With MACE-MPA-0 (machine-learned potential), we obtain for Ag2HgS4Sn [No. 121] (under uniaxial strain of -1% in the [001] direction) a strain energy of 0.154 meV/atom and a σ_uniaxial (tensile > 0) of -0.183 GPa.
Calculations on MnP-type NiSi (under uniaxial strain of +1% in the [100] direction) with SevenNet-l3i5 (machine-learned potential) yield a strain energy of 0.317 meV/atom and a σ_uniaxial (tensile > 0) of 0.810 GPa.
Calculations on CGe3Si6 [No. 8] (under uniaxial strain of +3% in the [001] direction) with BEEF-vdW yield a strain energy of 9.833 meV/atom and a σ_uniaxial (tensile > 0) of 5.428 GPa.
Calculations on ordered GaTe0.25S0.75 [No. 156] (under biaxial strain of -2.25% in the (0001) plane) with rVV10 yield a strain energy of 8.908 meV/atom and a mean in-plane stress σ_∥ (positive = tensile) of -2.681 GPa.